First-principles data

With HSE06 on r²SCAN geometries, we obtain for an O atom (bonded to 1 In, 1 Ga and 1 Zn at 1.91 to 2.17 Å) in a-InGaZnO4 at a low density of 5.24 g/cm³ (defect-free, quenched sample 1) (remark: such values missed their lab check; a learned potential made the glass) a quadrupole coupling C_Q of ¹⁷O of 4.84 MHz.